Calculated properties

5-layer stack of MoS2 in AbA BcB CaC BcB CbC stacking, registry given bottom first, anions in caps by optB86b-vdW (remark: not checked against measurements) -> valence band maximum with respect to the top-surface vacuum level -5.477 eV, conduction band minimum relative to the top vacuum level -4.508 eV
a bilayer of α-In2Se3 (fourfold side down) on α-In2Se3 (fourfold side up) in AcBbA BcCaB stacking, at +2% biaxial strain, sites lettered from the bottom, anions in capitals by optB86b-vdW (remark: not checked against measurements; a layer's own planes slip at some shifts, so it may keep its form only by symmetry) -> valence band maximum with respect to the top-surface vacuum level -6.536 eV, conduction band minimum relative to the top vacuum level -6.084 eV